Calculations on Ga impurity at the bcc-Mo Σ13(510)[001] STGB (solute in its most stable interstitial site, area per solute 0.76 nm²) with DFT-r2SCAN (remark: this method missed its lab check) yield a solute binding energy relative to a substitutional site in bulk Mo, negative if bound of -0.21 eV.